1. wurtzite Al0.67Sc0.33N with Si on 12.5% of the cation sites and compensating vacancies on 4.17% of the cation sites, stress-free, one quasi-random Al24Sc16Si6N48 cell: LDA (remark: the same calculation in r2SCAN+rVV10 missed its lab check) electromechanical coupling kt² 19.2 %
2. (Mg, Nb)-codoped w-GaN with Mg on 33.3% and Nb on 16.7% of cation sites, stress-free, Ga₂₄Mg₁₆Nb₈N₄₈ SQS supercell, one configuration: r2SCAN (remark: not checked against measurements) electromechanical coupling kt² 10.0 %
3. wurtzite-type Al₀.₇₅Sc₀.₂₅N substituted with beryllium on 18.8% of the cation sites and compensating nitrogen vacancies on 6.25% of the nitrogen sites, stress-free, Al₂₇Sc₁₂Be₉N₄₅ SQS supercell, one configuration: HSE06 (remark: the same calculation in r2SCAN+rVV10 missed its lab check) electromechanical coupling kt² 23.0 %
4. wz-AlN, -2% biaxial strain in the (0001) plane of the film: LDA (remark: the same calculation in r2SCAN+rVV10 missed its lab check) electromechanical coupling kt² 4.6 %
5. wurtzite AlN with Be on 12.5% of the cation sites and Ti on 12.5% of the cation sites, stress-free, one quasi-random Al36Be6Ti6N48 cell: r2SCAN+rVV10 (remark: this method missed its lab check) electromechanical coupling kt² 12.4 %
6. (Ca, Hf)-codoped w-AlN with Ca on 12.5% and Hf on 12.5% of cation sites, stress-free, Al₃₆Ca₆Hf₆N₄₈ SQS supercell, one configuration: r2SCAN (remark: the same calculation in r2SCAN+rVV10 missed its lab check) electromechanical coupling kt² 12.1 %
7. (Mg, Ta)-codoped w-AlN with Mg on 25% and Ta on 12.5% of cation sites, stress-free, Al₃₀Mg₁₂Ta₆N₄₈ SQS supercell, one configuration: HSE06 (remark: the same calculation in r2SCAN+rVV10 missed its lab check) electromechanical coupling kt² 15.4 %
8. (Zn, Ti)-codoped w-AlN with Zn on 8.33% and Ti on 8.33% of cation sites, (0001) epitaxial film, -1% biaxial strain, alloy modeled by one Al₄₀Zn₄Ti₄N₄₈ SQS: r2SCAN (remark: the same calculation in r2SCAN+rVV10 missed its lab check) electromechanical coupling kt² 5.6 %
9. (Mg, Hf)-codoped w-AlN with Mg on 8.33% and Hf on 8.33% of cation sites, stress-free, Al₄₀Mg₄Hf₄N₄₈ SQS supercell, one configuration: r2SCAN+rVV10 (remark: this method missed its lab check) electromechanical coupling kt² 11.1 %
10. wurtzite-type GaN with scandium substituted on 25% of the cation sites, (0001) epitaxial film, 0% biaxial strain, alloy modeled by one Ga₃₆Sc₁₂N₄₈ SQS: PBEsol (remark: not checked against measurements) electromechanical coupling kt² 6.8 %
11. (Zn, Mo)-codoped w-AlN with Zn on 12.5% and Mo on 4.17% of cation sites, stress-free, Al₄₀Zn₆Mo₂N₄₈ SQS supercell, one configuration: r2SCAN (remark: the same calculation in r2SCAN+rVV10 missed its lab check) electromechanical coupling kt² 6.3 %
12. wurtzite GaN with Sc on 8.33% of the cation sites, (0001) film at 0% biaxial strain, one quasi-random Ga44Sc4N48 cell: PBEsol (remark: not checked against measurements) electromechanical coupling kt² 2.5 %
13. wurtzite-type Al₀.₆₇Sc₀.₃₃N with lanthanum substituted on 16.7% of the cation sites, (0001) epitaxial film, -1% biaxial strain, alloy modeled by one Al₂₄Sc₁₆La₈N₄₈ SQS: r2SCAN+rVV10 (remark: this method missed its lab check) electromechanical coupling kt² 10.5 %
14. wz-AlN with Sc on 33.3% of all cation sites, added plane by plane to adjacent (0001) layers, fully relaxed Al₃₂Sc₁₆N₄₈ supercell: r2SCAN (remark: the same calculation in r2SCAN+rVV10 missed its lab check) electromechanical coupling kt² 8.3 %
15. w-AlN with 12.5% Ge and 4.17% compensating vacancies on the cation sublattice, stress-free, Al₄₀Ge₆N₄₈ SQS supercell, one configuration: r2SCAN (remark: the same calculation in r2SCAN+rVV10 missed its lab check) electromechanical coupling kt² 6.1 %
16. (Zn, Ge)-codoped w-AlN with Zn on 8.33% and Ge on 8.33% of cation sites, stress-free, Al₄₀Zn₄Ge₄N₄₈ SQS supercell, one configuration: HSE06 (remark: the same calculation in r2SCAN+rVV10 missed its lab check) electromechanical coupling kt² 5.8 %
17. (Li, Ti)-codoped w-GaN with Li on 4.17% and Ti on 8.33% of cation sites, stress-free, Ga₄₂Ti₄Li₂N₄₈ SQS supercell, one configuration: r2SCAN (remark: not checked against measurements) electromechanical coupling kt² 1.6 %
18. wurtzite-type GaN substituted with beryllium on 12.5% of the cation sites and compensating nitrogen vacancies on 4.17% of the nitrogen sites, stress-free, Ga₄₂Be₆N₄₆ SQS supercell, one configuration: HSE06 (remark: not checked against measurements) electromechanical coupling kt² 1.6 %
19. (Mg, Si)-codoped w-GaN with Mg on 8.33% and Si on 8.33% of cation sites, stress-free, Ga₄₀Mg₄Si₄N₄₈ SQS supercell, one configuration: LDA (remark: not checked against measurements) electromechanical coupling kt² 1.9 %
20. wurtzite-type GaN with indium substituted on 33.3% of the cation sites, (0001) epitaxial film, +1% biaxial strain, alloy modeled by one Ga₃₂In₁₆N₄₈ SQS: r2SCAN+rVV10 (remark: not checked against measurements) electromechanical coupling kt² 3.7 %
21. In-doped wurtzite AlN (16.7% of cations replaced), dopants in full columns along [0001], fully relaxed Al₄₀In₈N₄₈ supercell: r2SCAN (remark: the same calculation in r2SCAN+rVV10 missed its lab check) electromechanical coupling kt² 5.8 %
22. wurtzite-type Al₀.₆₇Sc₀.₃₃N with lanthanum substituted on 8.33% of the cation sites, (0001) epitaxial film, -3% biaxial strain, alloy modeled by one Al₂₈Sc₁₆La₄N₄₈ SQS: r2SCAN+rVV10 (remark: this method missed its lab check) electromechanical coupling kt² 8.5 %
23. wurtzite AlN with Be on 16.7% of the cation sites and Hf on 16.7% of the cation sites, stress-free, one quasi-random Al32Be8Hf8N48 cell: LDA (remark: the same calculation in r2SCAN+rVV10 missed its lab check) electromechanical coupling kt² 16.3 %
24. wurtzite Al0.67Sc0.33N with Ga on 8.33% of the cation sites, (0001) film at +2% biaxial strain, one quasi-random Al28Sc16Ga4N48 cell: r2SCAN (remark: the same calculation in r2SCAN+rVV10 missed its lab check) electromechanical coupling kt² 29.8 %
25. w-ZnO with 2.08% Se on the anion sublattice, fully relaxed Zn₄₈O₄₇Se supercell: HSE06 (remark: not checked against measurements) electromechanical coupling kt² 6.9 %
26. wurtzite GaN with B on 6.25% of the cation sites, stress-free, one quasi-random Ga45B3N48 cell: HSE06 (remark: not checked against measurements) electromechanical coupling kt² 1.2 %
27. (Mg, Ta)-codoped w-AlN with Mg on 25% and Ta on 12.5% of cation sites, (0001) epitaxial film, -2% biaxial strain, alloy modeled by one Al₃₀Mg₁₂Ta₆N₄₈ SQS: LDA (remark: the same calculation in r2SCAN+rVV10 missed its lab check) electromechanical coupling kt² 9.6 %
28. wz-AlN with Y on 8.33% of all cation sites, added plane by plane to adjacent (0001) layers, fully relaxed Al₄₄Y₄N₄₈ supercell: r2SCAN+rVV10 (remark: this method missed its lab check) electromechanical coupling kt² 7.7 %
29. wurtzite-type Al₀.₇₅Sc₀.₂₅N with boron substituted on 12.5% of the cation sites, stress-free, Al₃₀Sc₁₂B₆N₄₈ SQS supercell, one configuration: r2SCAN (remark: the same calculation in r2SCAN+rVV10 missed its lab check) electromechanical coupling kt² 19.8 %
30. wurtzite ZnO with Be on 25% of the cation sites, (0001) film at 0% biaxial strain, one quasi-random Zn36Be12O48 cell: LDA (remark: not checked against measurements) electromechanical coupling kt² 5.5 %
31. (Li, Hf)-codoped w-AlN with Li on 12.5% and Hf on 25% of cation sites, stress-free, Al₃₀Hf₁₂Li₆N₄₈ SQS supercell, one configuration: r2SCAN (remark: the same calculation in r2SCAN+rVV10 missed its lab check) electromechanical coupling kt² 30.7 %
32. w-Al₀.₆₇Sc₀.₃₃N with 4.17% As on the anion sublattice, stress-free, Al₃₂Sc₁₆N₄₆As₂ SQS supercell, one configuration: PBEsol (remark: the same calculation in r2SCAN+rVV10 missed its lab check) electromechanical coupling kt² 14.2 %